4H-CSi (space group #186), P_C-F_C associate, in its lowest form at each charge / HSE06 (remark: not checked against measurements) / P_min (q = +1, E_F at VBM), lowest principal value of the elastic dipole tensor P_ij (P > 0 for expansion) 6.4 eV / middle principal elastic dipole moment at charge +1, Fermi level at VBM (sign convention: positive expands the crystal) 26.4 eV / largest principal value of the elastic dipole tensor in charge state +1 with the Fermi level at the VBM (positive for lattice expansion) 39.0 eV